{"formula": "BaTiO3", "sg": "No. 20", "case": "Rb_Ba (site 2 of 2), substitution level 1/6", "xc": "r2SCAN meta-GGA", "unit-cell edge length a [Å]": 5.780, "cell parameter along the b axis [Å]": 9.935, "c-axis lattice parameter [Å]": 14.07, "average nearest-neighbor distance at the 12-coordinate dopant site [Å]": 2.934, "volume change per atom [%]": 1.138}
{"formula": "1T-ZrTe2", "case": "Y_Zr, substitution level 1/9", "xc": "r2SCAN+D3(BJ)", "unit-cell edge length a [Å]": 4.020, "c-axis lattice parameter [Å]": 6.700, "average nearest-neighbor distance at the 6-coordinate dopant site [Å]": 3.019, "volume change per atom [%]": 1.617}
{"formula": "LaPt2PdSi2", "sg": "No. 12", "xc": "r2SCAN meta-GGA", "unit-cell edge length a [Å]": 7.296, "cell parameter along the b axis [Å]": 4.213, "c-axis lattice parameter [Å]": 7.063}
{"formula": "S", "sg": "No. 145", "xc": "r2SCAN+D3(BJ)", "unit-cell edge length a [Å]": 7.558, "c-axis lattice parameter [Å]": 4.367}
{"formula": "ordered Mg0.4Cd0.2Zn0.4O", "sg": "No. 166", "xc": "r2SCAN meta-GGA", "unit-cell edge length a [Å]": 3.058, "c-axis lattice parameter [Å]": 37.77}
{"formula": "Rb3MgH5", "sg": "I4/mcm", "case": "Au substituting for Mg, 1 in 4", "xc": "r2SCAN meta-GGA", "unit-cell edge length a [Å]": 7.932, "c-axis lattice parameter [Å]": 12.28, "average nearest-neighbor distance at the 4-coordinate dopant site [Å]": 1.685, "volume change per atom [%]": 1.022}
{"formula": "ScVFe4", "sg": "No. 216", "case": "W_Sc, substitution level 1/4", "xc": "r2SCAN meta-GGA", "remark": "doubtful", "unit-cell edge length a [Å]": 6.859, "average nearest-neighbor distance at the 16-coordinate dopant site [Å]": 2.844, "volume change per atom [%]": -2.202}
{"formula": "Cu3Au-type NbIr3", "case": "Cu_Nb, substitution level 1/8", "xc": "r2SCAN meta-GGA", "unit-cell edge length a [Å]": 3.888, "average nearest-neighbor distance at the 12-coordinate dopant site [Å]": 2.745, "volume change per atom [%]": -0.840}